Calculated properties

| Crystal | Space group | System | Method | Result |
|---|---|---|---|---|
| PdAsSe | P213 | (100) surface | RPBE | carbon adsorption energy calculated with the RPBE functional 4.27 eV; ΔE_ads(CH3) at the RPBE level 0.67 eV; E_ads(C) − E_ads(CH3) (RPBE) 3.60 eV |
| EuNiP | P-6m2, #187 | (10-11) facet | RPBE | carbon adsorption energy calculated with the RPBE functional 2.66 eV; oxygen adsorption energy calculated with the RPBE functional -1.18 eV; ΔE_C* − ΔE_O* (RPBE) 3.84 eV |